DFT results

B3LYP-D4/C-PCM with no outer waters gives [VO2(C2H5NO2)2(H2O)]⁺(aq) (trigonal bipyramidal, singlet, ligand bound by 2 carboxyl O, protonated at amine N ×2; ligand, in any protonation state: glycinate) a length of the shortest bond between V and a carboxyl O of the ligand of 1.974 angstrom, a longest V–O coordination bond length to a carboxyl donor atom of 1.981 angstrom, a V–O_oxo distance of 1.611 angstrom and a bond length R(V–OH₂) of 2.127 angstrom.